Calculated properties

LDA gives tetragonal TaMoN (P4/nmm) (remark: doubtful: it includes the strain energy of another functional's geometry) an enthalpy of formation of -1.03 eV per atom.
GGA-PBEsol predicts that Mn4FeCoGe2 (P-4m2) (2 + 2 superlattice) (remark: doubtful) has an average volume per atom of 11.2 Å³/atom.
LDA predicts that a sheet of HfBiTe has a WF of 4.88 eV.
MS2 gives trigonal CVMo (P3m1) (1/1 superlattice) a density of states within about 0.4 eV of the Fermi energy of 0.488 states/eV per atom.